First-principles data

According to HSE06 on r2SCAN geometries, an In atom (bonded to 5 O; 3.82 Å from the defect) at an O vacancy (charge 0; the missing O was bonded to 2 In, 1 Ga and 1 Zn; nearest metals Ga at 1.4 Å, In at 2.0 Å, In at 2.2 Å, Zn at 2.6 Å and Ga at 3.2 Å) in amorphous mixed oxide of indium, gallium and zinc in the atomic proportions 3:1:1 (remark: such values missed their lab check, which had only other elements; a learned potential made the glass; it may ionize in a larger cell; the sign means little, as η is near 1) has a ¹¹⁵In quadrupolar coupling constant C_Q of 314 MHz.

At the r2SCAN meta-GGA level, substitutional Ni on the Ga site in CuAu-ordered Ga$_{0.5}$Al$_{0.5}$As [P$\bar{4}$m2, No. 115] (ordered phase of the alloy) shows a d$_{min}$(Ni–As), q = 0 of 2.36 Å, a displacement of Ni from the lattice site in charge state 0 of 0.04 Å, a d$_{min}$(Ni–As), q = -1 of 2.35 Å, a displacement of Ni from the lattice site in charge state -1 of 0.10 Å, a d$_{min}$(Ni–As), q = -2 of 2.33 Å and a displacement of Ni from the lattice site in charge state -2 of 0.05 Å.

According to r2SCAN+rVV10, Pca2₁ Hf$_{0.5}$Zr$_{0.5}$O$_2$ with Mg on 6.25% and Nb on 12.5% of the cation sites (zero external stress, random alloy modelled by one Hf$_{13}$Zr$_{13}$Nb$_4$Mg$_2$O$_{64}$ SQS) (remark: not checked against measurements) has an a-axis lattice parameter of 5.238 Å, a unit-cell edge b of 5.008 Å and a unit-cell parameter c of 5.045 Å.

According to r2SCAN meta-GGA, substitutional Pt on the Hf site in HfC [Fm$\bar{3}$m, No. 225] has a Bader charge on Pt of 0.33 e, a local magnetic moment on Pt of 0 μB, a trace of the relaxation volume tensor of -3.2 Å³ and a minimum Pt-C distance of 2.32 Å.

According to r2SCAN+rVV10, the reaction Pd* + Cl* + Hhfac(g) → Pd(hfac)* + HCl(g) at a top Pd atom (originally bonded to 4 Cl) on α-PdCl$_2$ (110) (simulation cell with a 1.55 nm² cross-section parallel to the surface) (remark: not checked against measurements) has a reaction energy ΔE for taking up the ligand of 1.16 eV.

At the r2SCAN+rVV10 level, perovskite-phase BaTiO$_3$ with 1 lanthanum and 1 sodium co-substituted for barium in every 8 formula units (minimum-energy configuration among those examined, no residual stress, sp. gr. Cm) (remark: not checked against measurements) shows a ⟨Ba–X⟩ bond length of 2.814 Å, a minimum bond length around Ba of 2.740 Å, a CN_eff(Ba) of 11.9, a largest deviation of Ba from its ideal lattice site of 0.09 Å, a ⟨Na–X⟩ bond length of 2.776 Å and a minimum bond length around Na of 2.621 Å.

At the HSE06 on r2SCAN geometries level, an O atom (bonded to 1 In and 2 Ga; 2.56 Å from the defect) at an O vacancy with one H 4.3 Å away (charge -1; as H on metal; the missing O was bonded to 1 In and 2 Ga; the metals nearest to the vacant site are Ga at 1.6 Å, Ga at 1.7 Å, In at 1.8 Å, Ga at 2.7 Å and Ga at 4.2 Å) in amorphous In-Ga-O with In:Ga = 1:1 (remark: such values missed their lab check; a learned potential made the glass; metals trap two of the electrons, and in HSE06 such forms are almost never as stable as charge +1) shows a ¹⁷O NMR quadrupolar coupling parameter C_Q of 6.44 MHz.

According to HSE06 hybrid DFT, substitutional Y on the Ge site in α-quartz GeO$_2$ (charge 0, spin 1/2, about C1 symmetry, nucleus: O with 1 Ge at 1.81 Å and 1 Y at 2.48 Å, with the most spin) (remark: a lower, rearranged state exists) has a p-orbital spin population in the atom's PAW sphere of 0.725 electrons.

At the B2GP-PLYP-D3(BJ)//ωB97X-D3(BJ) level, the gas-phase dissociative ionization e⁻ + ZrF3(NMe2) → ZrF3 + NMe2⁺ (rearranged) + 2 e⁻ (remark: not checked against measurements) shows a thermochemical threshold E$_{th}$(0 K) of 9.69 eV.

According to RPBE//rev-vdW-DF2, the elementary step W(CH$_3$)$_6$* → W(CH$_2$)(CH$_3$)$_5$* + H* on tetragonal WSi$_2$(112) (Si termination) with CH$_3$ pre-adsorbed at 4.8 per nm² (1.24 nm² of surface per periodic cell) (remark: a lower path, on which other bonds change too, may exist; the clean surface's value is doubtful) has a TS energy shift, covered minus clean surface, gas-referenced of 1.62 eV.

At the RPBE ΔSCF on r2SCAN+rVV10 geometries level, a Si atom (bonded to 3 F, and to Cu of the surface) of intact adsorbed SiF3 on bare (111)-oriented copper surface (adsorption density 1.14 nm⁻²) (remark: its lab check passed, but had no case like this) shows a Si 2p3/2 core-level binding energy (CLBE, Fermi-level reference, aligned to one measured peak) of 101.67 eV.

At the r2SCAN with semicore states level, a Ga atom (bonded to 4 O at 1.79 to 1.87 Å) in amorphous Ga-Zn-O with Ga:Zn = 5:1 (defect-free, melt-quenched sample 7) (remark: such values missed their lab check; a learned potential made the glass) shows a ⁷¹Ga NMR quadrupolar coupling parameter C_Q of -18.2 MHz.

At the optB88-vdW on rev-vdW-DF2 geometries level, an ordered monolayer of the aminosilane C16H37NSi (O-H* + R-SiMe2(NMe2) → O-SiMe2R* + HNMe2, R = dodecyl) on α-quartz SiO2(10-10) with 7.6 vicinal silanols per nm² (2.55 molecules per nm², 2 per cell) (remark: this kind of calculation missed its lab check; such changes were mostly too negative) shows a change in work function after coating, taken as the vacuum-level step with band bending neglected of -1.13 eV.

At the harmonic transition-state theory on RPBE//rev-vdW-DF2 level, the loss of one Br atom from adsorbed MoO$_2$Br$_2$ to the Mo(110) surface, leaving MoO$_2$Br* and Br*, at a NH precoverage of 10.7 per nm² (1.12 nm² of surface per periodic cell) (remark: the layer rearranges into a higher form than its reference, and a lower one may exist; may be too fast, as any rise to the separated fragments isn't counted) shows a log10(k$_1$/s⁻¹), forward step, T = 200 °C of 4.4, a log10(k$_1$/s⁻¹), forward step, T = 300 °C of 5.8, a log10(k$_1$/s⁻¹), forward step, T = 400 °C of 6.8 and a log10 of the probability of reaction per impinging gas molecule at 300 °C, provided the layer does not block it of -3.8.

At the r2SCAN meta-GGA level, a V_Si-2H complex near the Si$_4$O$_5$N$_2$/Si(001) interface (1.0 Å from interface 1 on the Si side) (remark: one site in one model; one charge is only metastable; the same calculation in HSE06 missed its lab check) shows a +2/+1 trap level above the silicon valence band edge of -0.61 eV and a -1/-2 trap level above the silicon valence band edge of 1.19 eV.

At the PBEsol on r2SCAN geometries level, an excess Ni atom in non-crystalline Hf$_2$Si$_2$O$_5$N$_2$ (charge state 0, averaged over cells) (remark: not checked against measurements; a learned potential made the glass) shows a barrier to diffuse 10 Å from its lowest-energy site of 2.07 eV.

At the LDA on r2SCAN+rVV10 geometries level, a slab model of the monoclinic ZrO$_2$ ($\bar{1}$11) surface (P21/c, free-standing, 6 cation layers) (clean surface, co-doped with 1 Al for Zr and 1 F for O per 44 Å² cell, placed in the outermost cation layer) (remark: the same calculation in r2SCAN+rVV10 missed its lab check) shows a segregation energy relative to the film center (negative = favorable) of -0.928 eV per Al.

According to LAK on r2SCAN geometries, a Zn atom (bonded to 4 O and 1 H; to 4 O without the defect; 2.04 Å from the defect) at an O vacancy holding two H (charge 0; as two H on metals; the missing O was bonded to 1 Ga and 3 Zn; nearest metals Zn at 1.6 Å, Ga at 2.0 Å, Zn at 2.2 Å, Zn at 2.3 Å and Ga at 3.3 Å) in amorphous Ga-Zn oxide (Ga:Zn = 1:5) (remark: such values missed their lab check; a learned potential made the glass) has a ⁶⁷Zn quadrupole coupling C_Q (eQV_zz/h) of 23.7 MHz.

At the DD-RSH-CAM level, substitutional Ba on the Pb site in tetragonal PbTiO$_3$ shows a d$_{min}$(Ba–O), q = 0 of 2.72 Å and a displacement of Ba from the lattice site in charge state 0 of 0.35 Å.

According to rev-vdW-DF2 on r2SCAN+rVV10 geometries, the reaction Si-O + H2S → Si-SH + H-O of one molecule with one Si-O bond in glassy La$_2$Si$_2$O$_7$ (at one typical bond) (remark: barely checked against measurements; a learned potential made the glass; probably about 0.2 eV too low, to judge by coupled cluster on molecules; the search is unsure in glasses with a metal; many such bonds gave no path; a higher saddle may lie on the way; includes the molecule's move from another atom, where it may react more easily) has an activation energy E$_a$ from the lowest-energy pre-reaction state at the bond of 0.85 eV.

According to TASK, V_O near the Al$_2$O$_3$/Si(001) interface (2.3 Å into amorphous Al$_2$O$_3$ from interface 2, the lower (001) face of Si against Al$_2$O$_3$, site bonded to 3 Al) (remark: one site in one model; one charge is only metastable; includes a wider rearrangement of the stack; the same calculation in HSE06 missed its lab check) has a +1/0 trap level above the silicon valence band edge of 1.24 eV.

According to LAK on r2SCAN geometries, an O atom (bonded to 2 In and 2 Zn; 4.00 Å from the defect) at interstitial H (charge -1; as a hydroxyl; nearest metals Zn at 2.3 Å, Zn at 2.5 Å, In at 2.6 Å, In at 2.6 Å and In at 2.8 Å) in amorphous In-Zn-O with In:Zn = 1:2 (remark: such values missed their lab check; a learned potential made the glass; it may ionize in a larger cell; metals trap two of the electrons, and in HSE06 such forms are almost never as stable as charge +1; includes a lasting rearrangement of the glass; the sign means little, as η is near 1) has a ¹⁷O NMR quadrupolar coupling parameter C_Q of -1.90 MHz.

At the r2SCAN+rVV10 level, the reaction Te-O + NH3 → Te-NH2 + H-O of one molecule with one Te-O bond in glassy TeO$_2$ (in the pre-reactive complex for attack at Te in 4-fold O coordination, at a typical 2.03 Å bond to a leaving O that links 2 Te at an angle of 123°) (remark: a learned potential made the glass; other bonds change too) shows a d(Te–O) between the attacked and leaving atoms of 2.04 Å, a d(Te–N) between the attacked atom and the N from the molecule of 4.03 Å, a N(molecule)–H(transferred) distance of 1.02 Å and a separation between the departing oxygen and the hydrogen being transferred of 6.11 Å.

At the r2SCAN + transition-state theory level, interstitial H in amorphous In2O3 (in cells of 150 atoms) (150-atom model no. 4) (remark: a learned potential made the glass; not checked against measurements) shows a H/D diffusivity ratio, D$_H$/D$_D$, at 100 °C of 1.6, a H/D diffusivity ratio, D$_H$/D$_D$, at 200 °C of 1.7, a H/D diffusivity ratio, D$_H$/D$_D$, at 300 °C of 1.6 and a H/D diffusivity ratio, D$_H$/D$_D$, at 400 °C of 1.6.

At the r2SCAN meta-GGA level, an unsupported 0.49-nm-thick nanosheet with (111) faces, made of Nb$_3$Al [Pm$\bar{3}$n, No. 223] (7 atomic layers, Al-terminated on both sides, T = 300 K, transport along [10$\bar{1}$], projected onto atomic spheres) shows a G$_{layer}$/G$_{total}$ (ballistic, layer 1 from the top, Al) of 1.2 %, a G$_{layer}$/G$_{total}$ (ballistic, layer 2 from the top, Nb) of 31.0 %, a G$_{layer}$/G$_{total}$ (ballistic, layer 3 from the top, Al) of 0.6 %, a G$_{layer}$/G$_{total}$ (ballistic, layer 4 from the top, Nb) of 32.5 %, a G$_{layer}$/G$_{total}$ (ballistic, layer 5 from the top, Al) of 0.6 % and a G$_{layer}$/G$_{total}$ (ballistic, layer 6 from the top, Nb) of 32.9 %.

At the HSE06 ΔSCF level, an In atom (bonded to 5 O at 2.17 to 2.27 Å and 1 N at 2.20 Å; bonded to the added N; 2.1 Å into the amorphous In2O3 from the interface) at an O vacancy with added N (charge -1; at the interface) in a stack of amorphous HfO2 on amorphous In2O3 (remark: atoms' shifts narrowly missed their lab check; one small model of the interface) shows an In 3d BE shift vs. the same atom without the defect of -0.48 eV.

At the LC-ωPBE-D3(BJ)/SMD//B3LYP-D4 level, the aqueous oxidation of the Ge-Ge bond of GeH(GeH3)(OH)-GeH3 (a cluster model of germanium) by H2O2 with NH3 (3 further explicit waters, etchant at 1 mol/L, its parts already together, an alternative to the lowest path found, multistep oxidation) (remark: this method missed its lab check; ωB97M-V's barriers for Ge and SiGe are far above those from measured etch rates) shows a Gibbs free energy of activation ΔG‡ at 25 °C for the greatest climb from the reactants or any previously reached minimum of 141.9 kJ/mol.

At the rev-vdW-DF2 level, Si(CH$_3$)$_3$ on η2-CuAl(001), Al/Cu termination, axes chosen so that b < c < a (remark: this method missed its lab check) shows a ΔE$_{form}$ with CH$_4$, SiH$_4$ and H$_2$ gases as the energy reference of 0.15 eV.

At the PBE0-D3(BJ)/SMD//B3LYP-D4 level, the aqueous cleavage of the Ge-O bond of Ge(GeH3)3-OH (a cluster model of germanium) by water (3 additional explicit water molecules, pure water, associative mechanism) (remark: this method missed its lab check; in ωB97M-V/SMD it lies below a neighboring minimum, so is no barrier from that side) shows a Gibbs free energy of the first transition state (Ge-O bond formation and 2 H transfers) relative to the separated reactants at 25 °C of 104.4 kJ/mol and a Gibbs free energy of TS2 (Ge–O bond cleavage with 2 H transfers) relative to the separated reactants at 25 °C of 103.5 kJ/mol.

According to HSE06 (partly with r2SCAN force constants) + T-matrix, substitutional C on the O site in MgO (charge q = 0, 2S = 2) (remark: not checked against measurements; leaves out scattering by the defect's spin or reorientation; the change in the bonds probably reaches beyond the atoms calculated) has a f$_{res}$,min from the phonon scattering phase shifts, sharp or broad resonance of 14 THz.

At the RPBE on r2SCAN+rVV10 geometries level, the short-circuited Al/PbZr$_{0.5}$Ti$_{0.5}$O$_3$/Al heterostructure (tetragonal P4mm film, all layers (001)-oriented) (16 cation planes thick, ending in (Zr,Ti)O2 below and PbO above, ordered alloy, fcc Al strained to fit the film, abrupt single-domain model, polarized away from the top interface) (remark: the same calculation in HSE06 missed its lab check) shows an n-type SBH (polarization away from the interface) of 1.09 eV, an electron barrier height for polarization directed toward the interface of 0.51 eV, a φ$_{Bp}$ at the interface where P points from the electrode into the film of 1.40 eV and a Φ$_p$ (P pointing toward the interface) of 1.99 eV.

According to PBEsol on r2SCAN+rVV10 geometries, (Lu, F) co-doped rutile TiO$_2$ with 1 Lu replacing Ti and 1 F replacing O in 16 formula units (most stable configuration found, cell and ions fully relaxed, Cm symmetry, ideal rutile axes (a ≤ b)) (remark: this method missed its lab check; the rutile cell can't hold a distortion that may lower it) has an optical dielectric constant ε$_{opt}$ (E ∥ a) of 6.84, a bb component of the electronic dielectric tensor of 6.84 and an optical permittivity ε$_∞$ along c of 8.17.